rev-vdW-DF2 gives a sheet of BiSbSeTe2 (R-3m) (3 layers) (remark: doubtful) an E_vac − E_VBM of 5.1 eV.
PBEsol predicts that orthorhombic Co4Ni (Immm) has a lattice parameter along the a axis of 2.436 Å, a b-axis lattice constant of 3.485 Å, a c lattice constant of 12.20 Å, a D_calc of 9.438 g/cc, an average nearest-neighbour interatomic distance of 2.428 Å and a min. internuclear distance of 2.426 Å.
rVV10 predicts that a neutral missing tellurium atom (site 4 of 6) in monoclinic BiSb2GaTe6 (Cm) (calculated in a cell of 30 atoms) (remark: doubtful: the average over energy may be far from the value at the Fermi level itself, and can even change the other way) has a N(E) within ~0.4 eV of EF of 0.316 states/eV per atom.
PBEsol gives cubic Pd3Cu (Pm-3m) a N(E) within ~0.4 eV of EF of 0.947 states/eV per atom.
rev-vdW-DF2 predicts that a platinum-on-silver substitution in monoclinic La6AgGa (C2/m) (substituted fraction x = 1/4) has a N(E) within ~0.4 eV of EF of 1.087 states/eV per atom.
r²SCAN+rVV10 predicts that an iron-on-indium substitution (next to 2 N and 2 P) in tetragonal In3NP2 (I-4m2) (substituted fraction x = 1/15) has a M_tot per cell of 5 Bohr magnetons and a highest spin moment of any atom of 3.567 Bohr magnetons.
SevenNet-l3i5 (machine-learned potential) predicts that the (110) surface of Mg2NF (I41/amd) (5.9 Å film) has a surface energy per unit area of 1.7 J/m2.
HSE06 gives the (001) surface of Sc4CSn2 (I4/mmm) (7.4 Å film) an E_vac − E_VBM of 3.9 eV.
HSE06 predicts that a gold-on-zinc substitution in kesterite-type Cu2ZnGeS4 (substituted fraction x = 1/4) (remark: doubtful: it includes the strain energy of another functional's geometry) has a ΔE_sub of 2.7 eV.
WC predicts that a neutral aluminum-on-copper antisite defect (site 1 of 2) in hexagonal MgCu6Al (P-6m2) (calculated in a cell of 24 atoms) (remark: doubtful) has a N(E) within ~0.4 eV of EF of 0.319 states/eV per atom.
r²SCAN+SOC gives the neutral cadmium self-interstitial in monoclinic Cd6S5Se (P2/m) (relative to the pure elements, supercell of 48 atoms) (remark: doubtful: it includes the strain energy of another functional's geometry) a formation energy E_f of 1.9 eV.
BEEF-vdW predicts that the (100) surface of TiCoGe (Pnma) (12.3 Å film) (remark: doubtful: it includes the strain energy of another functional's geometry) has a surface energy per unit area of 2.2 J/m2.
optB88-vdW predicts that hexagonal ScS (P6_3/mmc) has a N(E) within ~0.4 eV of EF of 0.602 states/eV per atom.
BEEF-vdW predicts that a neutral ruthenium-on-lanthanum antisite defect in tetragonal SrLaRu2Si2 (P4mm) (calculated in a cell of 24 atoms) has a N(E) within ~0.4 eV of EF of 0.746 states/eV per atom.
HSE06 gives the neutral carbon interstitial in trigonal LaAu2AgAl2 (P-3m1) (calculated in a cell of 24 atoms) a N(E) within ~0.4 eV of EF of 0.337 states/eV per atom.
r2SCAN predicts that Mo substituting for Ca in CaSnO3 (R-3) (1 in 8) has a lattice parameter along the a axis of 5.523 Å, a c lattice constant of 15.09 Å, an average distance from the dopant site to its 6 nearest neighbors of 2.185 Å and a volume change per atom of -0.650 %.
LDA predicts that orthorhombic Al3In2P2Sb3 (Imm2) (remark: doubtful: it includes the strain energy of another functional's geometry) has an energy relative to the composition-weighted average of In5P2Sb3 and Al5P2Sb3 in their Imm2 forms of -4.740 meV atom⁻¹.
r²SCAN+rVV10 predicts that a neutral missing molybdenum atom (next to 6 Te) in hexagonal WMo3S4Te4 (P-6m2) (calculated in a cell of 48 atoms) has an average nearest-neighbor outward relaxation at the defect site of -0.097 Å and a maximum displacement of a host atom from its unrelaxed position of 0.103 Å.
AM05 predicts that tetragonal PdIn6 (P4/mmm) has a N(E) within ~0.4 eV of EF of 0.451 states/eV per atom.
PBEsol gives a neutral Cd vacancy (next to 2 S and 2 Te) in Cd4STe3 (P-4m2) (32-atom cell, from the pure elements) a formation energy E_f of 2.7 eV.
PBEsol gives a titanium-on-zirconium substitution (site 4 of 4) in monoclinic Zr4VCN4 (Cm) (substituted fraction x = 1/12) a ΔE_sub of 0.3 eV.
PBEsol gives tetragonal ScMn2Ga4 (I4/mmm) a total magnetic moment per atom of 0.5 μB per atom.
HSE06 predicts that the (100) surface plane of tetragonal SrCo2PAs (I4mm) (3.8 Å thick film) (remark: doubtful) has a spin polarization ratio near the Fermi energy of 34.64 %.
HSE06 predicts that monoclinic AgBiW2O8 (C2/m) has a calculated maximum gap around the Fermi energy of 3.780 eV and a calculated occupied-unoccupied gap of 3.780 eV.